Computed values

r2SCAN+rVV10 run on chlorinated α-Al2O3(0001), with 5.1 terminal Cl and 5.1 bridging OH per nm², etch step *AlCl + HCl(g) → *AlCl-Cl + H (on 1 O) (HCl splitting its H-Cl bond), 1.37 nm² cell finished: length of the new Al-Cl bond in the product = 2.25 Å